Calculated properties

We ran r2SCAN+rVV10 on Mo₃B₂S₉ [No. 189] and found that its formation energy from the elements is -0.78 eV/atom.
We ran GGA-PBEsol on CoRh [P4/nmm] and found that its formation energy from the elements is 0.06 eV/atom.
We ran r²SCAN on LiSn [I41/a] and found that its formation energy from the elements is -0.31 eV/atom. Measurements on LiSn (ζ) find a formation enthalpy of -70.2 kJ/mol, or -0.364 eV/atom.
We ran r²SCAN on TlMn₂SbTe [No. 107] and found that its formation energy from the elements is -0.34 eV/atom.
When K₃FeO₄ (potassium ferrate(V)) [No. 62] is calculated with r2SCAN+U, the formation energy from the elements is -1.52 eV/atom.
When NbHfYO₆ [No. 2] is calculated with GGA-PBE, the formation energy from the elements is -3.22 eV/atom.
When CoMoO(PO4) [Pnma] is calculated with r2SCAN+U, the formation energy from the elements is -2.08 eV/atom.
We ran r²SCAN on BaMn₂O₆As [No. 107] and found that its formation energy from the elements is -2.00 eV/atom.